Simulation summary

* Mg-Ga compound MgGa3 in Pm-3m, No. 221, (111) surface, 11.9 Å film: PBEsol (remark: doubtful) work function Φ 3.9 eV
* Pd-In-Al compound Pd2InAl, (110) surface slab, about 9 Å thick: PBEsol work function Φ 4.7 eV
* Ba-Au-Ga compound BaAuGa2, (11-20) surface slab, about 9 Å thick (on the ordered crystal's own axes), with In for the outermost Ga: SCAN+rVV10 work function Φ 3.6 eV
* Co-Pt-Ni compound CoPt5Ni6 in Immm, No. 71, (001) surface, 5.6 Å film: r²SCAN work function Φ 5.1 eV
* Pd4Au4Ag in I4/mmm, (100) surface, 8.4 Å film: PBEsol work function Φ 5.2 eV
* Ta-Nb-W-Ru compound TaNbWRu in F-43m, No. 216, (110) surface, 4.5 Å film: TASK work function Φ 4.1 eV
* Co-Pt-Cu compound Co4Pt5Cu in P4/mmm, No. 123, (110) surface, 7.6 Å film: HSE06 work function Φ 4.9 eV
* Ti2ZrMoSe8 (titanium zirconium molybdenum selenide), neutral Ti-site vacancy (VTi) in a sheet, 24-atom cell: r²SCAN work function Φ 5.7 eV
* NiAs-type TiSe, (11-20) surface, 10.1 Å film: r²SCAN+SOC work function Φ 3.8 eV
* Ti5NbRu6 in Immm, (001) surface, 13.0 Å film: HSE06 work function Φ 4.6 eV
* ScGe2 (scandium germanide) in Cmcm, No. 63, (001) surface, 3.8 Å film: BEEF-vdW work function Φ 4.0 eV
* HfZrTi2N4 (hafnium zirconium titanium nitride) in R-3m, No. 166, (11-20) surface, 4.7 Å film: BLYP work function Φ 2.6 eV